Crystal & Symmetry & Theory & Result \\
\hline
KAgCrBr$_6$ & P312 & r2SCAN+U+rVV10 & bromine 4p occupation number per atom 5.4; centroid of the occupied Br 4p PDOS (E$_F$ = 0) -2.25 eV \\
Cs$_4$SrHg$_3$F$_{12}$ & Im-3m & DFT-r2SCAN & cesium 5p occupation number per atom 6.0; mean energy of the filled cesium 5p states measured from the valence band edge -6.39 eV; mercury 5d occupation number per atom 9.9; mean energy of the filled mercury 5d states measured from the valence band edge -4.35 eV; fluorine 2p occupation number per atom 5.8; mean energy of the filled fluorine 2p states measured from the valence band edge -2.65 eV \\